First-principles data

According to r2SCAN, Sr₃Al₅P [Amm2] has a formation energy per atom of -0.48 eV atom⁻¹.

At the r2SCAN level, barium dimolybdate [Pbcm] shows a formation energy per atom of -2.43 eV atom⁻¹.

At the r2SCAN level, Ga₂RuO₆ [P2₁/c] shows a formation energy per atom of -1.49 eV atom⁻¹.

At the r2SCAN level, LiTa₂H₆ [R-3m] shows a formation energy per atom of -0.24 eV atom⁻¹.

At the r2SCAN level, Li₂AgSiO₄ [Pc] shows a formation energy per atom of -1.99 eV atom⁻¹.

At the r2SCAN level, Zr₂NbN₃ [R3m] shows a formation energy per atom of -1.70 eV atom⁻¹.

At the r2SCAN+rVV10 level, Sr₃Sn₂S₇ [Pbam] shows a formation energy per atom of -1.52 eV atom⁻¹.

According to r2SCAN, Cu₂WO₆ [P4₂/mnm] (spin-restricted) has a formation energy per atom of -1.22 eV atom⁻¹.

According to r2SCAN, Ir2NbGa [I4/mmm] has a formation energy per atom of -0.62 eV atom⁻¹.

At the r2SCAN level, HfMn [Pm-3m] shows a formation energy per atom of 0.00 eV atom⁻¹.

According to r2SCAN+U, Cs₃FeI₃Br₂F [Pc] has a formation energy per atom of -1.58 eV atom⁻¹.

According to r2SCAN, BaYZrPdAu [Cmcm] has a formation energy per atom of -0.56 eV atom⁻¹.